Formula; Space group; Method; Result
Cs3CaSn2Br9; P-3m1; r2SCAN+rVV10; "energy above the convex hull 18 meV/atom; E_coh 3.29 eV per atom; theoretical density 4.06 g/cc; formation energy with SOC -1.631 eV per atom"
SrCuAuGe2; I-4m2, #119; r²SCAN; "ε_1 at 633 nm 4.3; imaginary part of the dielectric function at 633 nm 8.0"
Cs3AgHg2F9; P-3m1, #164; HSE; calculated bandgap 0.00 eV
TlMnTiTe3; P21/m, #11; r2SCAN+rVV10; "energy above the convex hull 19 meV/atom; E_coh 3.67 eV per atom; theoretical density 6.81 g/cc; formation energy with SOC -0.596 eV per atom"
Y6PS5; C2/m, #12; r²SCAN; "second-order elastic constant C44 78.3 GPa; second-order elastic constant C55 78.0 GPa; second-order elastic constant C66 55.7 GPa; second-order elastic constant C15 -31.2 GPa; second-order elastic constant C25 30.8 GPa; second-order elastic constant C35 -0.2 GPa"
La2Fe2O7; Fd-3m, #227; HSE; magnitude of the largest Fe magnetic moment within atomic spheres 3.71 Bohr magnetons
Zr5Sn3O; P63/mcm, #193; r²SCAN; "plasma energy 2.77 eV; √⟨v_F²⟩ 3.16 ×10⁵ m/s; electrical resistivity times electron MFP 24.1 ×10⁻¹⁶ Ω m²; min. plasma freq. 2.03 eV; ω_p,max 3.84 eV; resistivity–mean free path product along the best axis 14.5 ×10⁻¹⁶ Ω m²"
fcc thulium; -; r²SCAN; "CIE L* 77; a* value 0.00; colour coordinate b* -2; metric chroma C*_ab 2"